Simulation summary

ZnSnO3 (space group R3c) by PW91 → calculated minimum direct band gap 1.082 eV; vs lab value: band gap = 3.4 eV